At the r2SCAN+rVV10 level, tetragonal BaCd2ZnTe4 (space group I-42m) shows a formation enthalpy of -0.83 eV/atom.
At the r2SCAN level, tetragonal V2Si3As (space group P4/nmm) shows a formation enthalpy of -0.35 eV/atom.
At the r2SCAN level, trigonal Li2Sc2Zr5N8 (space group P-3m1) shows a formation enthalpy of -1.78 eV/atom.
According to r2SCAN+U+rVV10, spinel silver orthomolybdate has a formation enthalpy of -1.21 eV/atom. In the lab, it shows a formation enthalpy of -200.5 kcal/mol (298 K).
At the r2SCAN level, CaRhSn2 (space group Cmcm) shows a formation enthalpy of -0.70 eV/atom.
According to r2SCAN, NaSr5GeSe5 (space group Pm) has a formation enthalpy of -1.97 eV/atom.
According to r2SCAN+rVV10, rhombohedral Bi2Sb2S3 (space group R-3m) has a formation enthalpy of -0.29 eV/atom.
According to r2SCAN, orthorhombic Zr2ON2 (space group Pbca) has a formation enthalpy of -2.41 eV/atom.
According to HSE06, tetragonal SrLa2Co2ThO8 (space group P4/nbm) has a formation enthalpy of -2.91 eV/atom.
According to r2SCAN+U, monoclinic ZnV7O17 (space group C2/m) has a formation enthalpy of -2.31 eV/atom.
At the r2SCAN+rVV10 level, tetragonal Na7TlCl8 (space group P4/mmm) shows a formation enthalpy of -1.99 eV/atom.
At the r2SCAN+rVV10 level, tetragonal CaCuF4 (space group I4/mcm) shows a formation enthalpy of -3.09 eV/atom.
At the r2SCAN level, rhombohedral W3C2O2 (space group R-3m) shows a formation enthalpy of -0.98 eV/atom.
At the r2SCAN level, monoclinic Cs6PtGa4S10 (space group C2/m) shows a formation enthalpy of -1.21 eV/atom.
At the r2SCAN level, Nb2MnCo5B2 (space group P4/mbm) shows a formation enthalpy of -0.35 eV/atom.
According to r2SCAN, Ta4WReB4 (space group P4/m) has a formation enthalpy of -0.75 eV/atom.
At the r2SCAN+rVV10 level, BaPtSb (space group P-6m2) shows a formation enthalpy of -1.07 eV/atom.
At the r2SCAN level, rhombohedral BaTiN2 (space group R3) shows a formation enthalpy of -1.35 eV/atom.
According to HSE06+D3, chalcopyrite CdSiAs2 (space group I-42d) has a formation enthalpy of -0.15 eV/atom. In experiments on it, the formation enthalpy is -74.5 kJ/mol.
According to HSE06, Ba4Pd2TiO8 (space group Immm) has a formation enthalpy of -2.34 eV/atom.
According to r2SCAN, Sc3Sn2N2 (space group R-3m) has a formation enthalpy of -1.32 eV/atom.
According to r2SCAN, rhombohedral Mn4ScN5 (space group R-3m) has a formation enthalpy of -0.86 eV/atom.
At the r2SCAN level, tetragonal NbZn2Al (space group P4/mmm) shows a formation enthalpy of -0.33 eV/atom.
According to r2SCAN, Bi12ZrO20 sillenite has a formation enthalpy of -1.48 eV/atom.